Simulation summary

Pd6CuAuIn2 (space group C2), 1 + 1 superlattice / r²SCAN+SOC (remark: doubtful: it includes the strain energy of another functional's geometry) / E_form: -0.38 eV atom⁻¹